At the hybrid DFT (HSE06) level, As incorporated on the N sublattice in hexagonal GaN (charge +1, spin 1/2, about C1 symmetry, nucleus: Ga with 3 N at 1.92 to 1.93 Å and 1 As at 2.29 Å, 2.29 Å from the atom with the most spin) (remark: the isotropic part lacks core polarization) shows a gallium-69 contact hyperfine constant of -48.3 MHz and an anisotropic part (A∥ − a_iso)/2 of the ⁶⁹Ga hyperfine interaction of -1.74 MHz.